First-principles data

## KSrAsO4·8H2O (I41md), holes
HSE06 + SOC results
remark: The holes are so heavy that they may hop rather than move in bands, which the calculation assumes
peak thermoelectric power factor per relaxation time at room temperature: 2.9 ×10¹⁰ W/(m K² s)
peak thermoelectric power factor per relaxation time at 600 K: 2.5 ×10¹⁰ W/(m K² s)
peak thermoelectric power factor per relaxation time at 900 K: 1.9 ×10¹⁰ W/(m K² s)

## Ag2SnSiS4 (#31), n-type carriers
HSE06 + SOC results
peak thermoelectric power factor per relaxation time at room temperature: 10 ×10¹⁰ W/(m K² s)
peak thermoelectric power factor per relaxation time at 600 K: 24 ×10¹⁰ W/(m K² s)
peak thermoelectric power factor per relaxation time at 900 K: 36 ×10¹⁰ W/(m K² s)

## AgTeSe3 (C2/m), holes
r2SCAN + SOC results
remark: The undoped crystal's own electrons and holes change the coefficient by 10 μV/K or more up to 10²⁰ per cm³ at 300 K, up to 10²⁰ at 600 K and up to 10²¹ at 900 K, and the second set's often at heavier doping and lower temperature too. Those values, of which some even have their sign reversed, hang on the overlap, and on giving electrons and holes the same relaxation time. r2SCAN can close a real gap. HSE06 gives these bands a gap of 0.16 eV
peak thermoelectric power factor per relaxation time at room temperature: 5.4 ×10¹⁰ W/(m K² s)
peak thermoelectric power factor per relaxation time at 600 K: 6.9 ×10¹⁰ W/(m K² s)
peak thermoelectric power factor per relaxation time at 900 K: 5.7 ×10¹⁰ W/(m K² s)

## SrBiF7 (#11), p-type conduction
HSE06 + SOC results
remark: The holes are so heavy that they may hop rather than move in bands, which the calculation assumes
peak thermoelectric power factor per relaxation time at room temperature: 8.8 ×10¹⁰ W/(m K² s)
peak thermoelectric power factor per relaxation time at 600 K: 14 ×10¹⁰ W/(m K² s)
peak thermoelectric power factor per relaxation time at 900 K: 13 ×10¹⁰ W/(m K² s)